Calculated properties

Compound	Symmetry	Theory	Remark	Result
Ge4S2SeTe	Cm	LDA (VWN)	doubtful: the gap is so narrow that the bands may be inverted	directional harmonic mean hole mass ⟨1/m$_{h}$*⟩⁻¹ 0.406 m_0
Cu$_{2}$TeI$_{6}$	No. 148	r²SCAN+D4	doubtful	directional harmonic mean hole mass ⟨1/m$_{h}$*⟩⁻¹ 0.677 m_0
Sc$_{2}$SbAsO$_{6}$	No. 160	DFT (r2SCAN)	-	directional harmonic mean hole mass ⟨1/m$_{h}$*⟩⁻¹ 1.822 m_0
Ca3STe2	I4/mmm	WC	-	directional harmonic mean hole mass ⟨1/m$_{h}$*⟩⁻¹ 0.332 m_0
LuInW2O8	P-3m1	MGGAC	doubtful	directional harmonic mean hole mass ⟨1/m$_{h}$*⟩⁻¹ 5.176 m_0
SrGeF$_{6}$	No. 225	WC	doubtful	directional harmonic mean hole mass ⟨1/m$_{h}$*⟩⁻¹ 6.298 m_0
In$_{2}$GaP$_{2}$Sb	No. 119	LAK	-	directional harmonic mean hole mass ⟨1/m$_{h}$*⟩⁻¹ 0.156 m_0
Ba5SrO2S4	C2/m	DFT (PBEsol)	-	directional harmonic mean hole mass ⟨1/m$_{h}$*⟩⁻¹ 0.630 m_0; Voigt–Reuss–Hill shear modulus 24.64 GPa; E$_{Hill}$ 64.01 GPa; maximum zone-centre vibrational frequency of the computational cell 299.4 cm-1; Ba$_{3}$OS$_{2}$–Sr$_{3}$OS$_{2}$ mixing energy (P-3m1 endmembers as reference) -0.174 meV atom⁻¹; Poisson's ratio from the Hill-averaged bulk and shear moduli 0.299
BaSrSbI	No. 160	DFT (r2SCAN)	-	directional harmonic mean hole mass ⟨1/m$_{h}$*⟩⁻¹ 0.680 m_0
Ge$_{3}$Se$_{4}$O$_{2}$	No. 1	r²SCAN-L	-	directional harmonic mean hole mass ⟨1/m$_{h}$*⟩⁻¹ 1.251 m_0; GeO$_{2}$–GeSe$_{2}$ mixing energy (P3121 endmembers as reference) 71.77 meV atom⁻¹
Cs$_{3}$VO$_{4}$	No. 44	hybrid DFT (HSE06)	doubtful	directional harmonic mean hole mass ⟨1/m$_{h}$*⟩⁻¹ 3.980 m_0
Bi$_{2}$In$_{2}$S$_{3}$O$_{3}$	No. 1	DFT (PBEsol)	-	directional harmonic mean hole mass ⟨1/m$_{h}$*⟩⁻¹ 1.077 m_0; Voigt–Reuss–Hill shear modulus 20.91 GPa; E$_{Hill}$ 56.65 GPa; maximum zone-centre vibrational frequency of the computational cell 509.3 cm-1; BiInO$_{3}$–BiInS$_{3}$ mixing energy (R-3 endmembers as reference) 85.85 meV atom⁻¹; Poisson's ratio from the Hill-averaged bulk and shear moduli 0.354
Cs2Hg3Zr2S8	P-1	r²SCAN+rVV10	doubtful	directional harmonic mean hole mass ⟨1/m$_{h}$*⟩⁻¹ 2.829 m_0
AgCaYF6	P3	hybrid DFT (HSE06)	doubtful	directional harmonic mean hole mass ⟨1/m$_{h}$*⟩⁻¹ 6.282 m_0
In$_{5}$Al$_{2}$Sb$_{7}$	No. 160	DFT (r2SCAN)	-	directional harmonic mean hole mass ⟨1/m$_{h}$*⟩⁻¹ 0.078 m_0
Cd$_{4}$HgS$_{5}$	No. 119	DFT-LDA	-	directional harmonic mean hole mass ⟨1/m$_{h}$*⟩⁻¹ 0.218 m_0